LaRu2Ge2 (space group I4/mmm, tetragonal) by r²SCAN -> rms displacement of La along c at 298 K 0.088 Å, root mean square atomic displacement (La, ⊥ c, 298 K) 0.080 Å, rms displacement of Ru along c at 298 K 0.077 Å, root mean square atomic displacement (Ru, ⊥ c, 298 K) 0.062 Å, rms displacement of Ge along c at 298 K 0.079 Å, root mean square atomic displacement (Ge, ⊥ c, 298 K) 0.067 Å
CaHf(SO4)3 (space group R3c) by r²SCAN -> rms displacement of O along c at 298 K 0.160 Å, root mean square atomic displacement (O, ⊥ c, 298 K) 0.162 Å
ScSiTe3 (space group P-31m) by r2SCAN+rVV10 -> rms displacement of Sc along c at 298 K 0.130 Å, root mean square atomic displacement (Sc, ⊥ c, 298 K) 0.102 Å, rms displacement of Si along c at 298 K 0.120 Å, root mean square atomic displacement (Si, ⊥ c, 298 K) 0.100 Å, rms displacement of Te along c at 298 K 0.122 Å, root mean square atomic displacement (Te, ⊥ c, 298 K) 0.104 Å
Cs2Sr2BiSb (space group P4mm, tetragonal) by r2SCAN+rVV10 -> rms displacement of Sb along c at 298 K 0.142 Å, root mean square atomic displacement (Sb, ⊥ c, 298 K) 0.138 Å
rhombohedral Bi (space group R-3m) by r2SCAN+rVV10 -> rms displacement of Bi along c at 298 K 0.129 Å, root mean square atomic displacement (Bi, ⊥ c, 298 K) 0.124 Å
CdSO4·H2O (space group P21/c, monoclinic) by r²SCAN -> rms displacement u_rms of S along [100] at T = 298 K 0.087 Å, rms vibrational amplitude of S in the b direction at 298 K 0.092 Å, rms displacement of S along c at 298 K 0.112 Å, rms displacement u_rms of O along [100] at T = 298 K 0.112 Å, rms vibrational amplitude of O in the b direction at 298 K 0.124 Å, rms displacement of O along c at 298 K 0.139 Å
NbIrSi (space group Pnma, orthorhombic) by r²SCAN -> rms displacement u_rms of Nb along [100] at T = 298 K 0.054 Å, rms vibrational amplitude of Nb in the b direction at 298 K 0.065 Å, rms displacement of Nb along c at 298 K 0.054 Å, rms displacement u_rms of Ir along [100] at T = 298 K 0.051 Å, rms vibrational amplitude of Ir in the b direction at 298 K 0.052 Å, rms displacement of Ir along c at 298 K 0.054 Å
Tb2Co(SO4)2(TeO3)2 (space group P-1) by r2SCAN+U -> rms displacement u_rms of Te along [100] at T = 298 K 0.078 Å, rms vibrational amplitude of Te in the b direction at 298 K 0.086 Å, rms displacement of Te along c at 298 K 0.081 Å, rms displacement u_rms of S along [100] at T = 298 K 0.093 Å, rms vibrational amplitude of S in the b direction at 298 K 0.079 Å, rms displacement of S along c at 298 K 0.078 Å
Sr2ZnSbP (space group Cmc21, orthorhombic) by r2SCAN+rVV10 -> rms displacement u_rms of Sb along [100] at T = 298 K 0.090 Å, rms vibrational amplitude of Sb in the b direction at 298 K 0.099 Å, rms displacement of Sb along c at 298 K 0.102 Å, rms displacement u_rms of P along [100] at T = 298 K 0.088 Å, rms vibrational amplitude of P in the b direction at 298 K 0.104 Å, rms displacement of P along c at 298 K 0.096 Å
FeTaMoO6 (space group P42nm) by r2SCAN+U -> rms displacement of Fe along c at 298 K 0.071 Å, root mean square atomic displacement (Fe, ⊥ c, 298 K) 0.075 Å, rms displacement of Ta along c at 298 K 0.080 Å, root mean square atomic displacement (Ta, ⊥ c, 298 K) 0.071 Å, rms displacement of Mo along c at 298 K 0.068 Å, root mean square atomic displacement (Mo, ⊥ c, 298 K) 0.068 Å
Zn3MoN4 (space group Pmn21) by r²SCAN -> rms displacement u_rms of N along [100] at T = 298 K 0.074 Å, rms vibrational amplitude of N in the b direction at 298 K 0.074 Å, rms displacement of N along c at 298 K 0.075 Å
YCo2Ge2 (space group I4/mmm, tetragonal) by r²SCAN -> rms displacement of Y along c at 298 K 0.087 Å, root mean square atomic displacement (Y, ⊥ c, 298 K) 0.072 Å, rms displacement of Co along c at 298 K 0.076 Å, root mean square atomic displacement (Co, ⊥ c, 298 K) 0.070 Å, rms displacement of Ge along c at 298 K 0.072 Å, root mean square atomic displacement (Ge, ⊥ c, 298 K) 0.069 Å
RhSeF (space group C2/m, monoclinic) by r2SCAN+rVV10 -> rms displacement u_rms of Rh along [100] at T = 298 K 0.103 Å, rms vibrational amplitude of Rh in the b direction at 298 K 0.070 Å, rms displacement of Rh along c at 298 K 0.072 Å, rms displacement u_rms of Se along [100] at T = 298 K 0.100 Å, rms vibrational amplitude of Se in the b direction at 298 K 0.078 Å, rms displacement of Se along c at 298 K 0.087 Å
hexagonal elpasolite Cs2NaAlF6 (space group R-3m) by r²SCAN -> rms displacement of F along c at 298 K 0.121 Å, root mean square atomic displacement (F, ⊥ c, 298 K) 0.121 Å
RbLiF2 (space group C2/c, monoclinic) by r²SCAN -> rms displacement u_rms of F along [100] at T = 298 K 0.145 Å, rms vibrational amplitude of F in the b direction at 298 K 0.154 Å, rms displacement of F along c at 298 K 0.137 Å
Al2GeO5 (space group Cmcm, orthorhombic) by r²SCAN -> rms displacement u_rms of Al along [100] at T = 298 K 0.057 Å, rms vibrational amplitude of Al in the b direction at 298 K 0.062 Å, rms displacement of Al along c at 298 K 0.065 Å, rms displacement u_rms of Ge along [100] at T = 298 K 0.055 Å, rms vibrational amplitude of Ge in the b direction at 298 K 0.057 Å, rms displacement of Ge along c at 298 K 0.053 Å
CoMnAlO4 (space group P4122, tetragonal) by r2SCAN+U -> rms displacement of Co along c at 298 K 0.069 Å, root mean square atomic displacement (Co, ⊥ c, 298 K) 0.066 Å, rms displacement of Mn along c at 298 K 0.066 Å, root mean square atomic displacement (Mn, ⊥ c, 298 K) 0.058 Å, rms displacement of Al along c at 298 K 0.067 Å, root mean square atomic displacement (Al, ⊥ c, 298 K) 0.060 Å
InGa7N8 (space group Cm, monoclinic) by r²SCAN -> rms displacement u_rms of In along [100] at T = 298 K 0.064 Å, rms vibrational amplitude of In in the b direction at 298 K 0.062 Å, rms displacement of In along c at 298 K 0.063 Å, rms displacement u_rms of Ga along [100] at T = 298 K 0.060 Å, rms vibrational amplitude of Ga in the b direction at 298 K 0.059 Å, rms displacement of Ga along c at 298 K 0.060 Å
InSbS4 (space group Imma, orthorhombic) by r²SCAN -> rms displacement u_rms of S along [100] at T = 298 K 0.099 Å, rms vibrational amplitude of S in the b direction at 298 K 0.105 Å, rms displacement of S along c at 298 K 0.102 Å
ZnGeSe2 (space group P3m1, trigonal) by r2SCAN+rVV10 -> rms displacement of Zn along c at 298 K 0.119 Å, root mean square atomic displacement (Zn, ⊥ c, 298 K) 0.110 Å, rms displacement of Ge along c at 298 K 0.114 Å, root mean square atomic displacement (Ge, ⊥ c, 298 K) 0.122 Å, rms displacement of Se along c at 298 K 0.108 Å, root mean square atomic displacement (Se, ⊥ c, 298 K) 0.102 Å
BaAl2TeO6 (space group C2/c) by r²SCAN -> rms displacement u_rms of Ba along [100] at T = 298 K 0.099 Å, rms vibrational amplitude of Ba in the b direction at 298 K 0.091 Å, rms displacement of Ba along c at 298 K 0.078 Å, rms displacement u_rms of Al along [100] at T = 298 K 0.076 Å, rms vibrational amplitude of Al in the b direction at 298 K 0.085 Å, rms displacement of Al along c at 298 K 0.069 Å
Al2WO6 (space group P-31m, trigonal) by r²SCAN -> rms displacement of Al along c at 298 K 0.061 Å, root mean square atomic displacement (Al, ⊥ c, 298 K) 0.053 Å, rms displacement of W along c at 298 K 0.039 Å, root mean square atomic displacement (W, ⊥ c, 298 K) 0.043 Å, rms displacement of O along c at 298 K 0.059 Å, root mean square atomic displacement (O, ⊥ c, 298 K) 0.059 Å
Na2SnTeO6 (space group P21/c, monoclinic) by r²SCAN -> rms displacement u_rms of Na along [100] at T = 298 K 0.095 Å, rms vibrational amplitude of Na in the b direction at 298 K 0.100 Å, rms displacement of Na along c at 298 K 0.101 Å, rms displacement u_rms of Sn along [100] at T = 298 K 0.053 Å, rms vibrational amplitude of Sn in the b direction at 298 K 0.052 Å, rms displacement of Sn along c at 298 K 0.053 Å
Ba2Zn2Sb2O (space group P63/mmc, hexagonal) by r2SCAN+rVV10 -> rms displacement of Ba along c at 298 K 0.101 Å, root mean square atomic displacement (Ba, ⊥ c, 298 K) 0.097 Å, rms displacement of Zn along c at 298 K 0.095 Å, root mean square atomic displacement (Zn, ⊥ c, 298 K) 0.102 Å, rms displacement of Sb along c at 298 K 0.096 Å, root mean square atomic displacement (Sb, ⊥ c, 298 K) 0.088 Å